Sn₄TeS₃ (space group No. 6) by r2SCAN and r2SCAN+rVV10 => ε∞ 15.2, ionic contribution to the dielectric constant 17.5, refractive index n 3.90, Δn 0.298, below-bandgap Fresnel reflectance 0.351, αe 42.2 Å³ per formula unit
MgZnSe₂ (space group No. 156) by r2SCAN and r2SCAN+rVV10 => ε∞ 5.24, ionic contribution to the dielectric constant 2.82, refractive index n 2.29, Δn 0.025, below-bandgap Fresnel reflectance 0.154, αe 13.6 Å³ per formula unit